First-principles data

diffusion of the Mo self-interstitial along the (211) twin boundary in C11b MoSi2 by GGA-PBEsol (remark: not checked against measurements; the defect's lowest form includes an antisite, and might come apart) -> segregation energy referenced to the identical defect in bulk MoSi2 (negative values favor segregation) -5.25 eV